Computed values

an O vacancy with one H inside, in amorphous InGaSnZnO of composition In:Ga:Sn:Zn = 2:1:1:2 (mean over sites) was studied in HSE06 (relaxed in HSE06) (remark: a learned potential made the glass; not checked against measurements), where its ΔE_fill per H from H2 gas, empty vacancy q = 0, filled vacancy q = +1, E_F at CBM (negative = energetically favourable) equals -0.41 eV and its ΔE_fill per H from H2 gas, empty vacancy q = +2, filled vacancy q = +1, E_F at CBM (negative = energetically favourable) equals -0.15 eV.
The reaction C2H5* → H* + C2H4(g) (β-hydride elimination; the group's β H atom goes to the Ge atom that bore the alkyl) at the two atoms of one dimer (Ge-C2H5 and Ge-H) on otherwise H-covered Ge(001)-2×1 (2.56 nm² cell) was studied in r2SCAN+rVV10 (remark: not checked against measurements; other bonds change too), where its reaction energy ΔE_r to the isolated products equals 2.74 eV, its reaction energy, final state = products on the surface before desorption equals 2.57 eV and its desorption energy of the gaseous product equals 0.16 eV.
Within r2SCAN+rVV10//rev-vdW-DF2, the elementary step CH3CH2I* → CH3CHI* + H* on the Ru(0001) surface precovered by 1.9 chd nm⁻² (1.59 nm² cell, chd: 1,3-cyclohexadiene) (remark: the same calculation in rev-vdW-DF2 missed its lab check on clean surfaces' barriers; only an estimate, as no saddle converged; the clean surface's cell may differ in width; the clean surface's value is doubtful; further bonds break past the saddle; the top lies below the separated reactants or products) is found to have an E_TS(covered) − E_TS(clean), both relative to the gas phase of 0.88 eV.
An In atom (neighbours O at 2.08, 2.11, 2.24, 2.26, 2.27 and 2.29 Å; nearest metal In at 3.07 Å; 2.6 Å from the defect) at interstitial H (charge +1; as a hydroxyl; nearest metals In at 2.4 Å, Zn at 2.5 Å, In at 2.6 Å, In at 2.7 Å and In at 3.0 Å) in a-InGaZnO (In:Ga:Zn = 5:1:6) was studied in HSE06 on r2SCAN geometries (remark: such values missed their lab check, which had only other elements; a learned potential made the glass), where its C_Q(¹¹⁵In) equals -256 MHz and its EFG asymmetry parameter η equals 0.24.